DFT results

Crystal; Case; Theory; Remark; Gibbs energy rise at 25 °C (between the two points that set ωB97M-V's barrier) [kJ/mol]
the aqueous oxidation of the Ge-Ge bond of GeHF2-GeH3 (a cluster model of germanium) by peracetic acid; 3 further explicit waters, etchant at 1 mol/L, multistep oxidation; B3LYP-D4/C-PCM; "this method missed its lab check; ωB97M-V's barriers for Ge and SiGe are far above those from measured etch rates"; 89.3
Si-Si scission by H2O(l) (Si model cluster: SiH(SiH3)2-SiH3); in neat water with 3 additional explicit waters, direct route without adduct formation; B3LYP-D4/C-PCM; this method missed its lab check; 156.3
hydrolysis of the Ga–As bond in the GaAs cluster model GaCl2(H2O)-AsH2 by H2O in aqueous solution; 3 extra explicit H2O, pure water, hydrolysis reaction; B3LYP-D4/C-PCM; "this method missed its lab check; the metal has fewer neighbors than in many solids, so may react far more easily than its film; the metal may hold too few waters; ωB97M-V's barriers on metals are below measured ones"; 58.6
aqueous Si-Ge scission with F⁻ as the etching species (Si(GeH3)3-GeH3 cluster for SiGe); 3 additional explicit H₂O, etchant at 1 mol L⁻¹, associative reaction path; B3LYP-D4/C-PCM; "this method missed its lab check; ωB97M-V's barriers for Ge and SiGe are far above those from measured etch rates"; 127.6